formula; symmetry; case; functional; result
rhombohedral SrAuO₂; R-3m; -; DFT-PBEsol; electronic density of states near the Fermi level (within about 0.4 eV) 1.103 states/eV per atom
monoclinic TaNbAs₂Se₂; C2/c; -; r2SCAN+SOC; electronic density of states near the Fermi level (within about 0.4 eV) 0.519 states/eV per atom
trigonal Ba₃ScHf₂O₉; P-3m1; neutral Hf vacancy (VHf), 30-site supercell; DFT-r2SCAN; "average nearest-neighbor outward relaxation at the defect site 0.136 angstrom; maximum change in position of a host atom 0.225 angstrom"
tetragonal LiLa₂CuO₂S₂; P-4m2; neutral La vacancy (VLa), 32-site supercell; DFT-PBEsol; "average nearest-neighbor outward relaxation at the defect site 0.224 angstrom; maximum change in position of a host atom 0.228 angstrom"